Relaxed structures from a DFT study of P on Si's site next to Y on Hf's site in HfSiO4 (I41/amd)

They can include metastable forms and reference structures, such as a clean host or a free molecule. Learned potentials proposed many of the starting structures, and made any amorphous part.

A periodic cell (Hf29O120PSi29Y, charge +1, net moment 1 μB), relaxed in HSE06:
180
Lattice="9.8859 3.2953 8.9375 3.2953 -9.8859 -8.9375 -3.2953 9.8859 -8.9375" pbc="T T T"
O -0.005 1.227 -15.971
Si 0.003 0.017 -14.894
O 1.216 -3.262 -14.471
O 1.216 0.008 -13.817
Hf 3.303 -0.006 -13.411
Si -0.017 3.299 -13.401
O 3.308 -2.083 -12.991
O 3.276 2.078 -12.993
O -0.005 2.086 -12.327
O -0.003 4.51 -12.329
Si 3.3 -3.296 -11.915
Hf 0.035 0.012 -11.914
Si 3.292 3.289 -11.914
O 2.103 -0.007 -11.502
O 4.527 0.002 -11.516
O -2.084 6.595 -11.506
O 4.523 3.287 -10.856
O 2.084 -3.288 -10.841
O 4.511 -3.302 -10.838
O 2.086 3.283 -10.832
Si 3.272 -6.587 -10.427
Si 3.321 -0.008 -10.432
Hf -0.004 3.299 -10.423
Hf 6.588 3.295 -10.38
O 6.598 -1.214 -10.027
O 0.022 1.214 -10.007
O 6.598 1.211 -10.042
O 0.002 5.379 -10.013
O 3.269 -7.801 -9.357
O 3.266 -5.374 -9.356
O 3.325 -1.221 -9.359
O 3.326 1.204 -9.36
O 3.292 5.341 -9.356
Si 6.606 0.003 -8.953
Hf 3.301 -9.871 -8.936
Hf 3.299 -3.297 -8.936
Si 0.054 0.005 -8.924
Hf 3.283 3.268 -8.936
Si 0.001 6.589 -8.935
O 1.211 -3.285 -8.523
O 5.378 -3.305 -8.516
O 1.211 3.283 -8.515
O 5.38 3.289 -8.526
O 7.797 3.299 -8.525
O 5.315 -6.59 -7.862
O 1.277 0.004 -7.862
O 5.399 0.001 -7.87
O 7.812 0.017 -7.872
O -1.211 6.601 -7.86
O 1.214 6.577 -7.861
Hf 3.26 -6.584 -7.45
Hf 3.331 -0.013 -7.451
Si 6.593 -3.299 -7.443
Si -0.007 3.291 -7.444
Si 6.589 3.294 -7.446
Hf 3.288 6.531 -7.439
O 3.285 -4.508 -7.033
O 3.303 -2.085 -7.033
O 3.3 2.061 -7.032
O 9.891 2.107 -7.038
O 3.29 4.474 -7.034
O 6.598 -4.512 -6.363
O 6.594 -2.084 -6.369
O -0.013 2.078 -6.365
O 6.591 2.082 -6.373
O -0.007 4.504 -6.368
O 6.586 4.506 -6.372
O 0.01 8.672 -6.373
Si 3.296 -3.297 -5.957
Hf 6.603 -0.006 -5.961
Si 3.291 3.268 -5.953
Hf -0.002 6.588 -5.956
Hf 6.579 6.595 -5.96
Hf 6.535 -6.596 -5.948
Hf 0.057 -0.002 -5.947
O 4.491 -6.589 -5.542
O 2.101 -0.005 -5.539
O 4.525 -0.005 -5.54
O 8.671 0.035 -5.537
O 2.079 6.554 -5.539
O 4.506 6.553 -5.54
O 8.658 6.592 -5.541
O 2.084 -3.296 -4.882
O 4.508 -3.294 -4.882
O 8.672 -3.252 -4.866
O 2.077 3.279 -4.878
O 4.505 3.281 -4.884
O 8.675 3.302 -4.886
O 2.094 9.871 -4.889
Hf 6.584 -3.295 -4.466
Si 3.314 -0.004 -4.463
Si 9.886 0.031 -4.467
Hf -0.01 3.3 -4.469
Hf 6.59 3.294 -4.507
Si 3.292 6.563 -4.467
O 6.569 -5.381 -4.051
O 0.016 1.216 -4.053
O -0.007 5.377 -4.051
O 6.581 7.803 -4.065
O 6.598 -1.207 -4.046
O 6.59 1.225 -4.041
O 6.589 5.372 -4.044
O 9.883 -5.41 -3.435
O 3.303 -1.214 -3.386
O 9.88 -1.186 -3.388
O 3.307 1.208 -3.388
O 9.881 1.231 -3.38
O 3.292 5.363 -3.381
O 3.293 7.787 -3.4
Hf 3.292 -3.298 -2.977
Hf 9.879 -3.241 -2.99
Si 6.592 0.007 -2.973
Hf 3.26 3.289 -2.976
Si 6.587 6.6 -2.979
Hf 3.303 9.835 -2.999
O 5.376 -3.306 -2.566
O 7.803 -3.319 -2.565
O 11.95 -3.3 -2.57
O 1.193 3.3 -2.562
O 5.357 3.321 -2.582
O 7.823 3.321 -2.58
O 5.376 9.9 -2.575
O 1.205 0.008 -1.895
O 5.383 -0.012 -1.887
O 7.8 -0.003 -1.885
O 5.371 6.61 -1.907
O 7.804 6.613 -1.908
Si 6.589 3.426 -1.575
Si 6.588 -3.34 -1.496
Hf 3.285 -0.005 -1.487
Hf 9.9 0.017 -1.482
Hf 3.296 6.577 -1.479
Si 6.589 9.905 -1.496
O 9.877 -4.505 -1.102
O 3.297 -2.082 -1.072
O 9.871 -2.078 -1.082
O 3.276 2.08 -1.075
O 9.903 2.092 -1.071
O 3.276 4.499 -1.065
O 6.593 2.046 -0.604
O 6.589 4.562 -0.474
O 6.59 -2.132 -0.412
O 6.588 8.698 -0.417
O 6.59 11.122 -0.425
Si 9.868 -3.299 -0.011
Hf 6.591 -0.125 0.023
Si 3.243 3.287 0.013
Hf 6.589 6.637 0.014
O 2.085 0.008 0.418
O 4.51 -0.007 0.411
O 8.673 0 0.411
O 4.504 6.602 0.412
O 8.674 6.604 0.411
O 8.659 -3.314 1.067
O 11.076 -3.3 1.069
O 4.422 3.263 1.113
O 8.763 3.273 1.115
Si 3.299 0.001 1.493
Si 9.886 0.005 1.492
Y 6.592 3.331 1.52
Hf 6.596 9.926 1.484
O 6.594 1.108 1.843
O 6.594 -1.293 1.915
O 6.585 5.494 1.898
O 6.587 7.889 1.921
O 9.879 -1.215 2.558
O 3.294 1.21 2.574
O 9.892 1.212 2.576
Si 6.596 -0.049 2.962
Si 6.584 6.67 2.984
O 5.39 3.296 3.572
O 7.791 3.298 3.572
O 7.802 -0.017 4.05
O 7.792 6.631 4.069
Hf 9.892 0 4.467
P 6.59 3.298 4.514
O 9.905 2.085 4.886
O 6.592 2.12 5.503
Si 9.883 3.299 5.961
O 8.655 3.301 7.021

A periodic cell (Hf29O120PSi29Y, charge +1, net moment 1 μB), relaxed in HSE06:
180
Lattice="9.8859 3.2953 8.9375 3.2953 -9.8859 -8.9375 -3.2953 9.8859 -8.9375" pbc="T T T"
O -0.003 1.224 -15.975
Si 0.004 0.015 -14.898
O 1.212 -3.274 -14.463
O 1.215 0.009 -13.818
Hf 3.299 -0.005 -13.406
Si -0.015 3.301 -13.404
O 3.307 -2.083 -12.987
O 3.278 2.08 -12.991
O -0.002 2.088 -12.33
O -0.005 4.51 -12.328
Si 3.304 -3.295 -11.913
Hf 0.029 0.017 -11.919
Si 3.292 3.291 -11.914
O 2.101 -0.005 -11.5
O 4.526 0.002 -11.514
O -2.086 6.588 -11.506
O 4.521 3.293 -10.854
O 2.087 -3.289 -10.838
O 4.513 -3.303 -10.834
O 2.086 3.285 -10.831
Si 3.279 -6.587 -10.428
Si 3.32 -0.007 -10.43
Hf -0.004 3.297 -10.422
Hf 6.586 3.297 -10.379
O 6.599 -1.216 -10.025
O 0.017 1.215 -10.008
O 6.597 1.21 -10.041
O 0 5.376 -10.01
O 3.27 -7.802 -9.358
O 3.272 -5.373 -9.355
O 3.326 -1.221 -9.358
O 3.328 1.207 -9.36
O 3.289 5.35 -9.354
Si 6.606 0.002 -8.954
Hf 3.298 -9.876 -8.938
Hf 3.308 -3.297 -8.929
Si 0.054 0.011 -8.919
Hf 3.282 3.272 -8.937
Si -0.002 6.587 -8.934
O 1.213 -3.283 -8.521
O 5.383 -3.303 -8.514
O 1.209 3.283 -8.515
O 5.379 3.295 -8.528
O 7.796 3.3 -8.528
O 5.323 -6.591 -7.864
O 1.286 0.006 -7.867
O 5.401 0.001 -7.87
O 7.813 0.014 -7.872
O -1.211 6.596 -7.855
O 1.214 6.584 -7.862
Hf 3.265 -6.585 -7.453
Hf 3.332 -0.011 -7.452
Si 6.597 -3.298 -7.439
Si -0.007 3.292 -7.442
Si 6.587 3.297 -7.448
Hf 3.289 6.536 -7.44
O 3.291 -4.508 -7.032
O 3.306 -2.086 -7.033
O 3.301 2.063 -7.034
O 9.895 2.102 -7.042
O 3.284 4.479 -7.037
O 6.601 -4.511 -6.361
O 6.597 -2.082 -6.363
O -0.007 2.084 -6.358
O 6.59 2.084 -6.379
O -0.007 4.506 -6.368
O 6.586 4.511 -6.379
O 0.001 8.67 -6.368
Hf 6.54 -6.597 -5.951
Si 3.297 -3.297 -5.955
Hf 6.604 0.001 -5.968
Si 3.288 3.272 -5.956
Hf -0.004 6.587 -5.953
Hf 6.581 6.597 -5.96
Hf 0.061 0.001 -5.947
O 4.494 -6.587 -5.544
O 2.103 -0.002 -5.544
O 4.527 -0.017 -5.536
O 8.668 0.044 -5.537
O 2.077 6.556 -5.538
O 4.504 6.557 -5.542
O 8.661 6.594 -5.545
O 2.084 -3.299 -4.882
O 4.51 -3.292 -4.88
O 8.674 -3.257 -4.866
O 2.078 3.281 -4.878
O 4.503 3.288 -4.892
O 8.675 3.3 -4.896
O 2.09 9.871 -4.884
Hf 6.585 -3.298 -4.463
Si 3.311 -0.008 -4.463
Si 9.878 0.035 -4.464
Hf -0.003 3.3 -4.466
Hf 6.587 3.307 -4.507
Si 3.292 6.563 -4.467
O 6.568 -5.379 -4.05
O 6.555 1.23 -4.055
O 6.589 5.381 -4.057
O 6.582 7.805 -4.057
O 6.624 -1.204 -4.029
O 0.015 1.216 -4.05
O -0.005 5.378 -4.048
O 9.884 -5.408 -3.432
O 3.286 -1.219 -3.39
O 9.846 -1.174 -3.371
O 3.304 1.205 -3.389
O 9.888 1.234 -3.375
O 3.292 5.364 -3.38
O 3.295 7.787 -3.399
Hf 3.29 -3.298 -2.975
Hf 9.88 -3.24 -2.987
Si 6.537 0.025 -2.984
Hf 3.28 3.287 -2.976
Si 6.587 6.594 -2.979
Hf 3.302 9.834 -2.996
O 5.376 -3.302 -2.565
O 7.804 -3.319 -2.565
O 11.952 -3.292 -2.567
O 1.2 3.299 -2.562
O 5.369 3.311 -2.603
O 7.824 3.323 -2.614
O 5.375 9.896 -2.573
O 5.351 -0.053 -1.896
O 1.198 0.005 -1.893
O 7.764 0.108 -1.879
O 5.374 6.594 -1.904
O 7.8 6.591 -1.903
Si 6.603 3.355 -1.583
Si 6.588 -3.331 -1.495
Hf 3.276 -0.008 -1.486
Hf 9.923 0.031 -1.47
Hf 3.299 6.572 -1.479
Si 6.588 9.892 -1.494
O 9.879 -4.499 -1.103
O 3.287 -2.086 -1.072
O 9.864 -2.07 -1.082
O 3.286 2.077 -1.074
O 9.904 2.096 -1.064
O 3.288 4.496 -1.063
O 6.701 1.967 -0.657
O 6.577 4.495 -0.474
O 6.606 -2.114 -0.422
O 6.589 8.681 -0.418
O 6.589 11.11 -0.424
Si 9.868 -3.293 -0.011
Hf 6.569 -0.105 0.04
Si 3.257 3.283 0.015
Hf 6.588 6.611 0.008
O 2.079 0.006 0.419
O 4.5 -0.012 0.418
O 8.674 -0.015 0.407
O 4.508 6.597 0.415
O 8.671 6.596 0.413
O 8.66 -3.311 1.067
O 11.078 -3.293 1.066
O 4.431 3.254 1.12
O 8.78 3.292 1.138
Si 3.288 -0.001 1.497
Si 9.882 0.003 1.492
Y 6.612 3.325 1.526
Hf 6.597 9.919 1.483
O 6.587 -1.287 1.919
O 6.582 1.115 1.852
O 6.59 5.485 1.899
O 6.583 7.881 1.918
O 9.88 -1.214 2.562
O 3.288 1.208 2.578
O 9.89 1.211 2.574
Si 6.59 -0.048 2.969
Si 6.586 6.666 2.985
O 5.393 3.299 3.573
O 7.793 3.297 3.579
O 7.8 -0.013 4.051
O 7.791 6.638 4.073
Hf 9.893 -0.001 4.468
P 6.59 3.299 4.518
O 9.906 2.083 4.886
O 6.588 2.121 5.506
Si 9.879 3.297 5.96
O 8.651 3.297 7.02

A periodic cell (Hf29O120PSi29Y), relaxed in HSE06:
180
Lattice="9.8859 3.2953 8.9375 3.2953 -9.8859 -8.9375 -3.2953 9.8859 -8.9375" pbc="T T T"
O -0.008 1.221 -15.972
Si 0.001 0.01 -14.895
O 1.219 -3.265 -14.475
O 1.212 0.005 -13.817
Hf 3.293 -0.004 -13.404
Si -0.016 3.298 -13.402
O 3.303 -2.083 -12.988
O 3.276 2.08 -12.987
O -0.006 2.086 -12.327
O 0.001 4.511 -12.331
Si 3.295 -3.296 -11.913
Hf -0.001 0.007 -11.91
Si 3.293 3.294 -11.913
O 2.092 -0.004 -11.499
O 4.519 0.007 -11.51
O -2.084 6.587 -11.506
O 4.523 3.294 -10.853
O 2.081 -3.289 -10.839
O 4.509 -3.303 -10.839
O 2.087 3.29 -10.83
Si 3.28 -6.59 -10.43
Si 3.309 -0.001 -10.43
Hf -0.006 3.296 -10.423
Hf 6.59 3.295 -10.382
O 6.593 -1.215 -10.024
O 0.016 1.214 -10.005
O 6.596 1.211 -10.042
O 0.005 5.379 -10.014
O 3.267 -7.806 -9.359
O 3.266 -5.376 -9.358
O 3.324 -1.216 -9.358
O 3.323 1.214 -9.359
O 3.294 5.366 -9.363
Si 6.604 0.003 -8.952
Hf 3.295 -3.296 -8.938
Si 0.051 0.006 -8.919
Hf 3.286 3.288 -8.936
Si -0.001 6.59 -8.938
O 1.214 -3.286 -8.519
O 5.376 -3.305 -8.519
O 1.213 3.289 -8.515
O 5.383 3.294 -8.524
O 7.797 3.296 -8.524
O 5.302 -6.593 -7.87
O 1.288 0.002 -7.87
O 5.398 0.005 -7.871
O 7.813 0.016 -7.874
O -1.211 6.599 -7.862
O 1.21 6.582 -7.862
Hf 3.26 -6.587 -7.451
Hf 3.33 -0.004 -7.451
Hf 3.289 6.568 -7.457
Si 6.591 -3.299 -7.446
Si -0.003 3.294 -7.444
Si 6.59 3.295 -7.438
O 3.285 -4.508 -7.034
O 3.305 -2.083 -7.034
O 3.302 2.074 -7.035
O 9.889 2.099 -7.04
O 3.291 4.491 -7.04
O 6.584 -4.505 -6.359
O 6.596 -2.08 -6.377
O 0.004 2.086 -6.359
O 6.591 2.081 -6.372
O -0.007 4.508 -6.37
O 6.589 4.509 -6.372
O 0.006 8.673 -6.37
Si 3.295 -3.296 -5.959
Hf 6.604 0 -5.958
Si 3.294 3.285 -5.957
Hf 0 6.59 -5.957
Hf 6.577 6.59 -5.958
Hf 6.54 -6.592 -5.95
Hf 0.05 0.001 -5.95
O 4.491 -6.59 -5.543
O 2.099 -0.001 -5.543
O 4.521 -0.004 -5.542
O 8.675 0.027 -5.541
O 2.075 6.56 -5.538
O 4.505 6.563 -5.541
O 8.659 6.594 -5.542
O 2.083 -3.298 -4.883
O 4.507 -3.293 -4.883
O 8.676 -3.267 -4.872
O 2.082 3.29 -4.88
O 4.507 3.29 -4.889
O 8.673 3.3 -4.889
O 2.088 9.86 -4.873
Hf 6.585 -3.292 -4.468
Si 3.31 -0.003 -4.464
Si 9.889 0.025 -4.47
Hf 0.001 3.299 -4.467
Hf 6.59 3.295 -4.467
Si 3.291 6.565 -4.47
O 6.598 -1.215 -4.062
O 6.591 1.208 -4.054
O -0.009 5.378 -4.051
O 6.589 5.382 -4.054
O 6.583 7.805 -4.062
O 6.57 -5.377 -4.049
O 0.018 1.214 -4.05
O 9.885 -5.415 -3.437
O 3.293 -1.216 -3.393
O 9.892 -1.195 -3.397
O 3.3 1.208 -3.39
O 9.886 1.225 -3.383
O 3.294 5.365 -3.383
O 3.288 7.785 -3.397
Hf 3.295 -3.296 -2.978
Hf 9.882 -3.244 -2.995
Si 0.001 0 -2.975
Si 6.593 -0.006 -2.979
Hf 3.296 3.287 -2.973
Si 6.588 6.596 -2.979
Hf 3.298 9.834 -2.995
O 5.379 -3.292 -2.569
O 7.806 -3.304 -2.568
O 11.956 -3.303 -2.573
O 1.203 3.298 -2.562
O 5.373 3.293 -2.594
O 7.808 3.297 -2.594
O 5.375 9.894 -2.568
O 1.207 0.004 -1.893
O 5.372 -0.026 -1.913
O 7.812 -0.024 -1.913
O 5.368 6.614 -1.913
O 7.808 6.616 -1.913
Si 6.59 -3.299 -1.492
Hf 3.3 -0.002 -1.486
Hf 9.883 0.017 -1.481
Si 6.59 3.295 -1.519
Hf 3.298 6.573 -1.482
Si 6.59 9.889 -1.492
O 9.88 -4.507 -1.104
O 3.289 -2.084 -1.077
O 9.882 -2.081 -1.087
O 3.278 2.08 -1.068
O 9.899 2.092 -1.065
O 3.281 4.498 -1.065
O 6.591 2.039 -0.511
O 6.59 4.551 -0.511
O 6.591 -2.091 -0.415
O 6.59 8.681 -0.415
O 6.591 11.11 -0.425
Si 9.871 -3.298 -0.014
Hf 0.008 0.007 0.002
Hf 6.591 0.002 0.002
Si 3.243 3.289 0.018
Hf 6.59 6.588 0.002
O 2.081 0.006 0.422
O 4.502 -0.01 0.411
O 8.679 -0.005 0.41
O 4.501 6.595 0.41
O 8.678 6.6 0.411
O 8.663 -3.311 1.063
O 11.078 -3.301 1.066
O 4.394 3.291 1.144
O 8.787 3.299 1.144
Si 3.298 0.001 1.494
Si 9.885 0.003 1.492
Y 6.59 3.295 1.461
Hf 6.596 9.908 1.481
O 6.59 -1.285 1.923
O 6.592 1.116 1.889
O 6.588 5.474 1.889
O 6.59 7.876 1.923
O 9.88 -1.216 2.561
O 3.29 1.209 2.579
O 9.892 1.209 2.579
Si 6.591 -0.06 2.976
Si 6.589 6.65 2.976
O 5.387 3.295 3.571
O 7.793 3.295 3.571
O 7.799 -0.029 4.065
O 7.797 6.616 4.064
Hf 9.89 -0.004 4.469
P 6.59 3.295 4.504
O 9.906 2.081 4.889
O 6.591 2.119 5.501
O 8.657 3.296 7.022

A periodic cell (Hf29O120PSi29Y, charge -2), relaxed in HSE06:
180
Lattice="9.8859 3.2953 8.9375 3.2953 -9.8859 -8.9375 -3.2953 9.8859 -8.9375" pbc="T T T"
O 0.002 1.226 -16.019
Si 0.005 0.052 -14.911
O 1.212 -3.283 -14.487
O 1.22 0.047 -13.835
Hf 3.296 -0.005 -13.398
Si 0.002 3.321 -13.431
O 3.285 -2.101 -12.986
O 3.31 2.076 -12.991
O 0.007 2.111 -12.34
O -0.005 4.529 -12.339
Si 3.292 -3.326 -11.907
Hf 0.006 0.031 -11.924
Si 3.305 3.295 -11.925
O 2.084 0.009 -11.509
O 4.501 -0.017 -11.508
O -2.096 6.612 -11.478
O 4.52 -3.314 -10.858
O 2.085 3.305 -10.862
O 2.078 -3.293 -10.842
O 4.508 3.295 -10.839
Hf -0.001 3.311 -10.462
Si 3.292 -0.009 -10.423
Hf 6.61 3.285 -10.428
O 6.592 -1.226 -10.003
O 0.002 1.23 -10.019
O 6.568 1.195 -10.012
O -0.023 5.379 -10.007
O 3.322 -7.809 -9.361
O 3.292 1.225 -9.37
O 3.3 -1.201 -9.345
O 3.282 5.381 -9.342
O 3.294 -5.309 -9.185
Si -0.002 0.007 -8.95
Hf 3.307 3.295 -8.952
Hf 3.288 -3.401 -8.907
Si 6.584 -0.008 -8.933
Si -0.002 6.587 -8.929
O 1.22 3.328 -8.572
O 5.388 -3.291 -8.525
O 1.201 -3.245 -8.5
O 5.373 3.27 -8.51
O 7.81 3.258 -8.493
O 5.403 -6.618 -7.857
O 1.212 0 -7.879
O 5.379 0.008 -7.854
O 7.799 -0.005 -7.859
O -1.216 6.593 -7.856
O 1.212 6.596 -7.858
Hf 3.293 -6.471 -7.56
Hf 3.292 -0.015 -7.467
Si 0.006 3.319 -7.51
Si 6.587 -3.294 -7.443
Si 6.586 3.293 -7.439
Hf 3.306 6.588 -7.444
O 3.31 -2.049 -7
O 3.285 2.082 -7.046
O 9.894 2.087 -7.007
O 3.305 4.507 -7.037
O 3.282 -4.477 -6.91
O 0.023 2.101 -6.464
O 6.564 -4.51 -6.376
O 6.576 -2.074 -6.378
O 6.593 2.084 -6.357
O 0.021 4.532 -6.429
O 6.572 4.507 -6.365
O 0.001 8.671 -6.364
Hf 6.579 -6.59 -5.966
Hf 0 -0.003 -5.967
Hf 6.588 0 -5.953
Si 3.302 3.29 -5.97
Hf -0.001 6.604 -5.954
Hf 6.604 6.614 -5.952
Si 3.293 -3.233 -5.908
O 2.1 -0.013 -5.563
O 4.524 -6.575 -5.539
O 4.522 0.025 -5.535
O 8.677 0.017 -5.549
O 2.08 6.586 -5.541
O 4.504 6.587 -5.536
O 8.654 6.609 -5.523
O 8.631 -3.304 -4.978
O 2.087 3.314 -4.899
O 4.511 3.279 -4.888
O 8.676 3.347 -4.897
O 2.076 9.844 -4.887
O 2.071 -3.222 -4.841
O 4.509 -3.249 -4.842
Hf -0.011 3.318 -4.595
Hf 6.598 -3.295 -4.457
Si 3.299 -0.002 -4.475
Si 9.888 0.059 -4.465
Hf 6.601 3.308 -4.477
Si 3.293 6.578 -4.466
O 0.003 1.214 -4.262
O 6.593 -5.381 -4.063
O 6.595 -1.201 -4.056
O 0.002 5.364 -4.073
O 6.572 5.393 -4.055
O 6.609 1.223 -4.046
O 6.574 7.841 -4.043
O 9.935 -5.491 -3.373
O 3.327 -1.206 -3.391
O 9.893 -1.106 -3.367
O 3.275 1.208 -3.397
O 9.886 1.297 -3.429
O 3.29 5.358 -3.399
O 3.293 7.785 -3.387
Hf 3.28 -3.279 -2.966
Y 9.898 -3.295 -2.974
Si 6.602 0.006 -2.975
Hf 3.316 3.282 -2.984
Si 6.576 6.615 -2.989
Hf 3.286 9.864 -2.972
Si 0.016 0.201 -2.919
O 12.123 -3.419 -2.597
O 7.711 -3.298 -2.586
O 5.386 3.28 -2.574
O 7.806 3.31 -2.575
O 5.317 -3.3 -2.531
O 1.265 3.148 -2.54
O 5.365 9.904 -2.549
P 0.069 2.294 -1.969
O 1.26 -0.171 -1.873
O 5.386 0.001 -1.904
O 7.808 0.011 -1.892
O 5.366 6.589 -1.907
O 7.795 6.596 -1.922
Si 6.547 -3.295 -1.485
Hf 3.293 -0.021 -1.483
Hf 9.903 -0.005 -1.48
Si 6.597 3.29 -1.497
Hf 3.274 6.575 -1.48
Si 6.576 9.886 -1.477
O 3.303 -2.086 -1.06
O 3.318 2.062 -1.072
O 9.88 2.098 -1.093
O 3.311 4.491 -1.088
O 9.904 -4.56 -0.979
O 9.883 -2.039 -0.979
O 6.575 -2.083 -0.406
O 6.592 2.08 -0.42
O 6.59 4.506 -0.434
O 6.577 8.658 -0.426
O 6.583 11.057 -0.357
Si 9.891 -3.297 0.023
Hf 6.597 -0.004 0.001
Si 3.299 3.284 -0.006
Hf 6.582 6.584 -0.021
Hf 6.591 13.108 0.039
O 2.09 -0.009 0.436
O 4.516 -0.014 0.422
O 8.658 0.032 0.439
O 4.508 6.579 0.419
O 8.669 6.614 0.374
O 8.664 -3.291 1.095
O 11.082 -3.311 1.119
O 4.519 3.299 1.064
O 8.665 3.296 1.052
Si 3.307 -0.001 1.498
Si 9.879 0.011 1.505
Hf 6.589 3.29 1.488
Hf 6.585 9.871 1.504
O 6.598 -1.221 1.908
O 6.572 1.201 1.906
O 6.597 5.372 1.867
O 6.58 7.802 1.867
O 9.886 -1.196 2.58
O 3.321 1.208 2.573
O 9.873 1.22 2.593
Si 6.579 6.587 2.944
Si 6.59 -0.011 2.983
O 5.373 3.286 3.387
O 7.785 3.25 3.359
O 7.845 6.614 3.937
O 7.8 -0.004 4.06
Hf 9.877 0.093 4.505
Si 6.592 3.231 4.461
O 9.883 2.178 4.922
O 6.556 2.001 5.513
O 8.66 3.151 7.073

A periodic cell (Hf29O120PSi29Y, charge +1, net moment 1 μB), relaxed in DD-r2SCAN (26.9% exact exchange):
180
Lattice="9.8282 3.2761 8.9057 3.2761 -9.8282 -8.9057 -3.2761 9.8282 -8.9057" pbc="T T T"
O -0.005 1.223 -15.91
Si 0.003 0.019 -14.841
O 1.21 -3.24 -14.416
O 1.211 0.009 -13.772
Hf 3.284 -0.005 -13.364
Si -0.016 3.281 -13.355
O 3.289 -2.068 -12.941
O 3.257 2.065 -12.943
O -0.004 2.074 -12.288
O -0.002 4.487 -12.289
Si 3.28 -3.275 -11.873
Hf 0.033 0.014 -11.873
Si 3.273 3.27 -11.872
O 2.088 -0.007 -11.457
O 4.501 0.004 -11.472
O -2.071 6.559 -11.462
O 2.069 -3.268 -10.807
O 4.486 -3.282 -10.804
O 2.073 3.263 -10.797
O 4.499 3.268 -10.822
Si 3.253 -6.548 -10.391
Si 3.301 -0.009 -10.396
Hf -0.004 3.281 -10.386
Hf 6.55 3.276 -10.342
O 6.558 -1.207 -9.988
O 0.021 1.211 -9.967
O 6.559 1.206 -10.002
O 0.002 5.347 -9.974
O 3.25 -7.756 -9.327
O 3.246 -5.34 -9.326
O 3.305 -1.215 -9.33
O 3.307 1.198 -9.331
O 3.273 5.303 -9.326
Hf 3.283 -9.811 -8.904
Hf 3.279 -3.277 -8.905
Si 0.052 0.006 -8.892
Si 6.567 0.003 -8.921
Hf 3.264 3.246 -8.904
Si 0 6.551 -8.904
O 1.204 -3.264 -8.49
O 5.344 -3.285 -8.482
O 1.205 3.264 -8.48
O 5.347 3.27 -8.491
O 7.754 3.281 -8.49
O 5.284 -6.551 -7.839
O 1.27 0.005 -7.839
O 5.366 0.002 -7.846
O 7.768 0.018 -7.848
O 1.208 6.539 -7.837
O -1.206 6.564 -7.836
Hf 3.241 -6.543 -7.424
Si 6.554 -3.279 -7.417
Hf 3.312 -0.014 -7.425
Si -0.007 3.274 -7.418
Si 6.55 3.275 -7.419
Hf 3.268 6.488 -7.411
O 3.265 -4.483 -7.004
O 3.283 -2.071 -7.005
O 3.28 2.046 -7.003
O 9.834 2.096 -7.01
O 3.27 4.448 -7.004
O 6.555 -2.069 -6.35
O 6.553 2.069 -6.354
O 6.547 4.482 -6.354
O 0.011 8.621 -6.355
O 6.561 -4.487 -6.345
O -0.015 2.065 -6.347
O -0.007 4.48 -6.349
Hf 6.499 -6.557 -5.927
Si 3.275 -3.277 -5.936
Hf 0.054 -0.001 -5.927
Hf 6.564 -0.005 -5.938
Si 3.271 3.247 -5.932
Hf -0.003 6.551 -5.935
Hf 6.54 6.558 -5.939
O 4.467 -6.548 -5.519
O 2.086 -0.004 -5.516
O 4.5 -0.005 -5.517
O 8.619 0.037 -5.514
O 2.064 6.515 -5.515
O 4.48 6.515 -5.516
O 8.606 6.556 -5.518
O 2.069 -3.276 -4.869
O 4.483 -3.274 -4.869
O 8.619 -3.231 -4.852
O 2.063 3.259 -4.865
O 4.48 3.262 -4.871
O 8.623 3.284 -4.873
O 2.079 9.817 -4.877
Hf 6.545 -3.274 -4.451
Si 9.828 0.032 -4.452
Hf -0.01 3.282 -4.453
Hf 6.552 3.276 -4.492
Si 3.272 6.526 -4.451
Si 3.294 -0.004 -4.448
O 6.53 -5.347 -4.032
O 6.56 -1.201 -4.028
O 0.015 1.213 -4.035
O 6.551 1.22 -4.02
O -0.008 5.345 -4.033
O 6.551 5.342 -4.025
O 6.541 7.763 -4.048
O 9.825 -5.374 -3.426
O 3.283 -1.209 -3.379
O 9.823 -1.18 -3.381
O 3.288 1.203 -3.38
O 9.822 1.226 -3.372
O 3.272 5.332 -3.373
O 3.273 7.745 -3.393
Hf 3.273 -3.278 -2.967
Hf 9.821 -3.222 -2.978
Si -0.003 0.006 -2.967
Si 6.553 0.006 -2.96
Hf 3.242 3.27 -2.966
Si 6.548 6.566 -2.969
Hf 3.283 9.781 -2.989
O 5.343 -3.289 -2.553
O 7.759 -3.302 -2.552
O 11.878 -3.28 -2.557
O 5.323 3.307 -2.569
O 7.78 3.307 -2.568
O 5.342 9.845 -2.562
O 1.188 3.282 -2.549
O 1.199 0.011 -1.893
O 5.351 -0.013 -1.882
O 7.755 -0.004 -1.879
O 5.338 6.574 -1.905
O 7.759 6.577 -1.906
Si 6.551 3.436 -1.582
Si 6.549 -3.327 -1.492
Hf 3.268 -0.005 -1.483
Hf 9.838 0.017 -1.478
Hf 3.276 6.54 -1.475
Si 6.55 9.85 -1.491
O 9.819 -4.48 -1.093
O 3.278 -2.068 -1.065
O 9.813 -2.064 -1.074
O 3.263 2.068 -1.067
O 9.839 2.08 -1.063
O 3.258 4.476 -1.057
O 6.554 2.04 -0.606
O 6.55 4.545 -0.471
O 6.551 -2.126 -0.413
O 6.549 8.65 -0.42
O 6.551 11.062 -0.429
Si 9.81 -3.279 -0.011
Hf 6.552 -0.14 0.022
Si 3.225 3.269 0.013
Hf 6.55 6.605 0.015
O 2.073 0.01 0.419
O 4.488 -0.005 0.413
O 8.618 0.002 0.414
O 4.478 6.567 0.414
O 8.621 6.569 0.413
O 8.606 -3.295 1.059
O 11.012 -3.28 1.061
O 4.399 3.241 1.104
O 8.708 3.252 1.106
Si 3.281 0.003 1.487
Si 9.827 0.007 1.485
Y 6.554 3.319 1.524
Hf 6.557 9.873 1.478
O 6.555 1.103 1.835
O 6.555 -1.288 1.913
O 6.546 5.467 1.897
O 6.548 7.849 1.919
O 9.82 -1.208 2.544
O 3.274 1.206 2.561
O 9.834 1.208 2.563
Si 6.557 -0.046 2.949
Si 6.545 6.637 2.976
O 5.356 3.278 3.566
O 7.747 3.28 3.566
O 7.758 -0.014 4.03
O 7.748 6.595 4.052
Hf 9.834 0.002 4.45
P 6.551 3.28 4.501
O 9.846 2.073 4.872
O 6.554 2.107 5.48
O 8.602 3.284 6.991
